DFT results

| crystal | space group | system | theory | remark | result |
|---|---|---|---|---|---|
| polar orthorhombic Hf0.5Zr0.5O2 with Ce substituting for 6.25% of the cations | - | (001) film, +3% biaxial strain, one Hf15Zr15Ce2O64 SQS | GGA-PBEsol | not checked against measurements | lattice constant a 5.418 Å; b-axis length 5.213 Å; lattice constant c 4.998 Å |
| cubic rocksalt (B1) Al0.67Sc0.33N with calcium and silicon substituting 4.17% and 4.17% of the cations, respectively | - | zero pressure, one Al28Sc16Si2Ca2N48 SQS | r2SCAN+rVV10 | not checked against measurements | lattice constant a 4.246 Å |
| polar orthorhombic ZrO2 with Si substituting for 6.25% of the cations | - | (001) film, -3% biaxial strain, one Zr30Si2O64 SQS | r2SCAN+rVV10 | not checked against measurements | lattice constant a 5.147 Å; b-axis length 4.897 Å; lattice constant c 5.167 Å |
| polar orthorhombic (Pca21) Hf0.5Zr0.5O2 | - | (111) film at -1% biaxial strain, one quasi-random Hf16Zr16O64 cell | r²SCAN | not checked against measurements | lattice constant a 5.240 Å; b-axis length 5.034 Å; lattice constant c 5.062 Å |
| ZB AlN:Zn (Zn on 6.25% of cation sites, compensating V_N on 2.08% of N sites) | - | zero pressure, one Al45Zn3N47 SQS | GGA-PBEsol | not checked against measurements | lattice constant a 4.396 Å |
| B3-type GaN:Hf with cation-site occupancies of 18.8% Hf and 6.25% compensating vacancies | - | zero pressure, one Ga36Hf9N48 SQS | r2SCAN+rVV10 | not checked against measurements | lattice constant a 4.564 Å |
| cubic MgAg2In | Fm-3m, No. 225 | - | RPBE | the lattice has imaginary phonons at 295 K in one or more functionals | a 6.8604 Å |
| rutile TiO2 codoped with 1 Y_Ti and 1 F_O per 16 f.u. | - | lowest-energy arrangement identified, zero stress, space group Cm (No. 8), axes of the ideal rutile cell with a ≤ b | r2SCAN+rVV10 | not checked against measurements; the rutile cell can't hold a distortion that may lower it | a 4.616 Å; cell length b 4.616 Å; lattice parameter c 2.988 Å; unit-cell volume per formula unit (V/Z) 31.83 Å3; maximum lattice angle deviation from 90° 0.1 degrees |